First-principles data

With scalar-relativistic PBE0, we obtain for an isolated neutral Cu–Rh atom pair (lowest state found, impact parameter b = 0, vs. E_cm) (remark: not checked against measurements) a distance of closest approach (at 1000 eV) of 0.608 Å and a distance of closest approach (at 3000 eV) of 0.4367 Å.
With scalar-relativistic CCSD(T), we obtain for an isolated neutral N–Hf atom pair (lowest state found, impact parameter b = 0, vs. E_cm) (remark: not checked against measurements) a distance of closest approach (at 300 eV) of 0.655 Å, a distance of closest approach (at 1000 eV) of 0.4552 Å and a distance of closest approach (at 3000 eV) of 0.3066 Å.
With scalar-relativistic ωB97M-V, we obtain for an isolated pair of neutral Be and Si atoms (lowest electronic state found, head-on collision, by centre-of-mass energy) (remark: not checked against measurements) a distance of closest approach (at 1 eV) of 1.605 Å, a distance of closest approach (at 3 eV) of 1.483 Å, a distance of closest approach (at 10 eV) of 1.231 Å, a distance of closest approach (at 30 eV) of 0.909 Å, a distance of closest approach (at 100 eV) of 0.621 Å and a distance of closest approach (at 300 eV) of 0.4235 Å.
Calculations on an isolated neutral Li–Pb atom pair (lowest state found, impact parameter b = 0, vs. E_cm) with scalar-relativistic PBE0 (remark: not checked against measurements; lacks spin-orbit coupling, which matters here) yield a distance of closest approach (at 1 eV) of 1.827 Å, a distance of closest approach (at 3 eV) of 1.661 Å, a distance of closest approach (at 10 eV) of 1.374 Å, a distance of closest approach (at 30 eV) of 1.083 Å and a distance of closest approach (at 100 eV) of 0.800 Å.
With scalar-relativistic CCSD(T), we obtain for an isolated neutral Si–Zr atom pair (lowest state found, impact parameter b = 0, vs. E_cm) (remark: not checked against measurements) a distance of closest approach (at 1000 eV) of 0.517 Å and a distance of closest approach (at 3000 eV) of 0.3431 Å.
Calculations on an isolated neutral Cl–Ta atom pair (lowest state found, impact parameter b = 0, vs. E_cm) with scalar-relativistic r²SCAN (remark: not checked against measurements; lacks spin-orbit coupling, which matters here) yield a distance of closest approach (at 1 eV) of 1.703 Å, a distance of closest approach (at 3 eV) of 1.647 Å, a distance of closest approach (at 10 eV) of 1.514 Å, a distance of closest approach (at 30 eV) of 1.321 Å and a distance of closest approach (at 100 eV) of 1.059 Å.
With scalar-relativistic PBE0, we obtain for an isolated neutral V–Tc atom pair (lowest state found, impact parameter b = 0, vs. E_cm) (remark: not checked against measurements) a distance of closest approach (at 1000 eV) of 0.588 Å and a distance of closest approach (at 3000 eV) of 0.406 Å.
With scalar-relativistic PBE0, we obtain for an isolated neutral Ne–Rh atom pair (lowest state found, impact parameter b = 0, vs. E_cm) (remark: not checked against measurements) a distance of closest approach (at 1000 eV) of 0.4814 Å and a distance of closest approach (at 3000 eV) of 0.3153 Å.
Calculations on an isolated pair of neutral H and Cs atoms (lowest electronic state found, head-on collision, by centre-of-mass energy) with scalar-relativistic LDA (remark: not checked against measurements) yield a distance of closest approach (at 1 eV) of 1.542 Å, a distance of closest approach (at 3 eV) of 1.390 Å, a distance of closest approach (at 10 eV) of 1.126 Å, a distance of closest approach (at 30 eV) of 0.850 Å, a distance of closest approach (at 100 eV) of 0.578 Å and a distance of closest approach (at 300 eV) of 0.3724 Å.
Calculations on an isolated neutral P–Mn atom pair (lowest state found, impact parameter b = 0, vs. E_cm) with scalar-relativistic ωB97M-V (remark: not checked against measurements) yield a distance of closest approach (at 1 eV) of 1.704 Å, a distance of closest approach (at 3 eV) of 1.581 Å, a distance of closest approach (at 10 eV) of 1.384 Å, a distance of closest approach (at 30 eV) of 1.157 Å, a distance of closest approach (at 100 eV) of 0.899 Å and a distance of closest approach (at 300 eV) of 0.684 Å.
With scalar-relativistic CCSD(T), we obtain for an isolated neutral S–Pb atom pair (lowest state found, impact parameter b = 0, vs. E_cm) (remark: not checked against measurements; lacks spin-orbit coupling, which matters here) a distance of closest approach (at 1 eV) of 1.778 Å, a distance of closest approach (at 3 eV) of 1.719 Å, a distance of closest approach (at 10 eV) of 1.585 Å, a distance of closest approach (at 30 eV) of 1.382 Å and a distance of closest approach (at 100 eV) of 1.103 Å.
Calculations on an isolated neutral Ne–Cs atom pair (lowest state found, impact parameter b = 0, vs. E_cm) with scalar-relativistic ωB97M-V (remark: not checked against measurements) yield a distance of closest approach (at 1000 eV) of 0.510 Å.
Calculations on an isolated neutral Mg–Cs atom pair (lowest state found, impact parameter b = 0, vs. E_cm) with scalar-relativistic PBE0 (remark: not checked against measurements) yield a distance of closest approach (at 1 eV) of 2.811 Å, a distance of closest approach (at 3 eV) of 2.310 Å, a distance of closest approach (at 10 eV) of 1.824 Å, a distance of closest approach (at 30 eV) of 1.450 Å, a distance of closest approach (at 100 eV) of 1.064 Å and a distance of closest approach (at 300 eV) of 0.789 Å.
Calculations on an isolated neutral Ge–Ag atom pair (lowest state found, impact parameter b = 0, vs. E_cm) with scalar-relativistic LDA (remark: not checked against measurements) yield a distance of closest approach (at 1 eV) of 1.798 Å, a distance of closest approach (at 3 eV) of 1.715 Å, a distance of closest approach (at 10 eV) of 1.553 Å, a distance of closest approach (at 30 eV) of 1.351 Å, a distance of closest approach (at 100 eV) of 1.105 Å and a distance of closest approach (at 300 eV) of 0.875 Å.
With scalar-relativistic MP2, we obtain for an isolated pair of neutral Cd and W atoms (lowest electronic state found, head-on collision, by centre-of-mass energy) (remark: not checked against measurements) a distance of closest approach (at 300 eV) of 0.971 Å.
Calculations on an isolated neutral Na–Re atom pair (lowest state found, impact parameter b = 0, vs. E_cm) with scalar-relativistic PBE0 (remark: not checked against measurements) yield a distance of closest approach (at 300 eV) of 0.745 Å, a distance of closest approach (at 1000 eV) of 0.530 Å and a distance of closest approach (at 3000 eV) of 0.3641 Å.